The (110) surface of YSc2Al [P4mm] (11.7 Å film) was studied in PBEsol, where its computed band gap equals 0.00 eV.

The (010) surface of In2AlBSb4 [Cm] (10.7 Å film) was studied in BEEF-vdW, where its computed band gap equals 0.40 eV.

CuHgInTe3 [#8] was studied in r2SCAN, where its computed band gap equals 0.00 eV.

the Pb2HgO2Cl2(010) surface [#12] (film thickness 7.8 Å) was studied in HSE06, where its computed band gap equals 3.74 eV.

Within HSE06, Sr4As3PF4 [Cm] is found to have a computed band gap of 0.00 eV.

the MgCdZnSe3(10-10) surface [#186] (film thickness 10.8 Å) was studied in HISS, where its computed band gap equals 2.88 eV.

the Cu2ZnCl4(101) surface [#121] (film thickness 4.7 Å) was studied in HSE06, where its computed band gap equals 3.86 eV.

A (100)-oriented film of BaMg2Ge2 (approximately 9 Å thick, with Zn on the outermost Mg sites) was studied in HSE06, where its computed band gap equals 0.00 eV.